AlP(110) [F-43m]/CuGaS2(101) [I-42d] heterostructure, coincidence cell 2 by r²SCAN+rVV10 with HSE06 band edges => ΔEv (AlP relative to CuGaS2) -0.401 eV, ΔEc (AlP relative to CuGaS2) -0.320 eV
TiO2(112) [I41/amd] on a HgF2(100) [Fm-3m] substrate by r²SCAN+rVV10 => separation work 2.04 J/m², shortest interatomic distance across the interface 1.91 angstrom, dipole-induced potential shift at the interface -0.271 eV